formula, space group, theory, N(E) within ~0.2 eV of E_F [states/eV per atom]
ordered W0.8Mo0.2C, #187, r²SCAN-L, 0.151